| Formula | Space group | Case | Method | Remark | Result |
|---|---|---|---|---|---|
| 4H-SiC | No. 186 | C-site Nb, site 2a, first coordination shell 4 × Si, average site–Si distance 1.89 Å | r2SCAN meta-GGA | this charge state isn't settled | distance from the Nb atom to its nearest neighbour, C (charge +3) 2.23 Å; displacement of the Nb atom from the lattice site (charge +3) 1.03 Å |
| diamond (C) | - | substitutional Nb impurity | r2SCAN meta-GGA | - | distance from the Nb atom to its nearest neighbour, C (charge +1) 1.83 Å; displacement of the Nb atom from the lattice site (charge +1) 0.52 Å; distance from the Nb atom to its nearest neighbour, C (charge 0) 1.85 Å; displacement of the Nb atom from the lattice site (charge 0) 0.10 Å; distance from the Nb atom to its nearest neighbour, C (charge -1) 1.87 Å; displacement of the Nb atom from the lattice site (charge -1) 0.02 Å |